Within HSE06 hybrid DFT, RuPSe [P21/c] is found to have a calculated electronic band gap of 0.82 eV.